DFT results

| formula | symmetry | theory | remark | longitudinal speed of sound in a polycrystal [km/s] | transverse speed of sound in a polycrystal [km/s] | elastic Debye temperature [K] |
|---|---|---|---|---|---|---|
| cubic AgSnBi | F$\bar{4}$3m | PET-OMat-S (machine-learned potential) | - | 2.724 | 0.807 | 90.12 |
| trigonal Mg$_3$CoMn$_6$O$_{16}$ | P3m1 | PBEsol | not the ground state | 7.435 | 3.900 | 601.8 |